[RPBE//r²SCAN+rVV10] hydroxylated wurtzite ZnO(10-10), with 3.0 terminal OH, 3.0 bridging OH and 3.0 H2O per nm², etch step *Zn + *OH + HF(g) → *Zn-F + H2O(g) (HF turning OH into H2O), 1.34 nm² cell (remark: not checked against measurements): adsorption energy before reaction (negative if bound) = -0.55 eV, reaction energy (from the separated reactants to the separated products) = -0.39 eV, reaction energy (from the separated reactants to the adsorbed products, before desorption) = -0.69 eV, desorption energy of the gaseous product = 0.29 eV
[HSE06-D3(BJ)//r²SCAN+rVV10] (0001) surface of β-Si₃N₄ terminated by Cl (6.0 nm⁻²) and NH (6.0 nm⁻²), etch step (*N)SiCl3 + HF(g) → *NH + SiCl3F(g) (HF breaking the last Si-N back bond; once the site has reacted with 2 HCl), 1.50 nm² cell (remark: not checked against measurements; includes the strain of a crowded layer): adsorption energy before reaction (negative if bound) = -0.21 eV, reaction energy (from the separated reactants to the separated products) = -1.34 eV, reaction energy (from the separated reactants to the adsorbed products, before desorption) = -1.94 eV, desorption energy of the gaseous product = 0.60 eV
[RPBE//r²SCAN+rVV10] hydrogen-passivated (2×1) reconstruction of the germanium (001) surface, outside the reaction site, reaction SiH2Cl2(g) → SiH2Cl* + Cl* (dissociative adsorption; SiH2Cl goes to the Ge atom and Cl to the Ga atom) at the two atoms of one dimer (bare Ge and bare Ga), 2.56 nm² cell (remark: not checked against measurements): adsorption energy before reaction (negative if bound) = 0.36 eV, reaction energy (from the separated reactants to the product) = -0.58 eV
[HSE06-D3(BJ)//r²SCAN+rVV10] hydroxylated α-cristobalite SiO₂(101) (single silanols, 4.9 OH/nm²), reaction Ge-O-H* + ZnEt2 → Ge-O-ZnEt* + C2H6 (next cycle's ligand exchange; following O-H* + GeCl4 → O-GeCl3* + HCl and then O-GeCl3* + H2O → O-GeCl2(OH)* + HCl and then O-GeCl2(OH)* + H2O → O-GeCl(OH)2* + HCl and then O-GeCl(OH)2* + H2O → O-Ge(OH)3* + HCl; the grafted Ge is bonded to one O of the surface), 1.63 nm² cell (remark: not checked against measurements): adsorption energy before reaction (negative if bound) = -0.79 eV, reaction energy (from the separated reactants to the separated products, at the best site found) = -1.52 eV
[HSE06-D3(BJ)//r²SCAN+rVV10] Ge(100)-(2×1), with one SH and one H on each dimer, and every SH on the same side of the row, reaction S-H* + TiCl4 → S-TiCl3* + HCl (first ligand exchange), 1.28 nm² cell (remark: not checked against measurements): adsorption energy before reaction (negative if bound) = -0.67 eV, reaction energy (from the separated reactants to the separated products) = 0.07 eV, reaction energy (from the separated reactants to the separated products, at the best site found) = -0.07 eV, reaction energy (from the separated reactants to the adsorbed products, before desorption) = 0.06 eV, desorption energy of the gaseous product = 0.00 eV
[RPBE//r²SCAN+rVV10] bare Au(111) facet, reaction W(CO)6 → W(CO)5* + CO* (dissociative adsorption), 1.16 nm² cell (remark: not checked against measurements): adsorption energy before reaction (negative if bound) = 0.39 eV, reaction energy (from the separated reactants to the product) = 1.63 eV, reaction energy (from the separated reactants to the product, at the best site found) = 1.46 eV
[HSE06-D3(BJ)//r²SCAN+rVV10 with a ωB97M-V cluster correction] hydrogen-passivated (2×1) reconstruction of the germanium (001) surface, outside the reaction site, reaction Ge2H6(g) → GeH3* + GeH3* (dissociative adsorption; GeH3 goes to the Ge atom and GeH3 to the P atom) at the two atoms of one dimer (bare Ge and bare P), 2.56 nm² cell (remark: not checked against measurements): adsorption energy before reaction (negative if bound) = -0.47 eV
[rev-vdW-DF2//r²SCAN+rVV10] 4H-SiC(0001):OH, one OH group per outermost Si, reaction O-H* + Si2Cl6 → O-Si(SiCl3)Cl2* + HCl (first ligand exchange; SiCl3 = trichlorosilyl), 0.98 nm² cell (remark: not checked against measurements; on the hexagonally stacked one of this polytype's two terraces): adsorption energy before reaction (negative if bound) = -0.47 eV, reaction energy (from the separated reactants to the separated products) = -0.05 eV, reaction energy (from the separated reactants to the separated products, at the best site found) = -0.20 eV, reaction energy (from the separated reactants to the adsorbed products, before desorption) = -0.27 eV, desorption energy of the gaseous product = 0.22 eV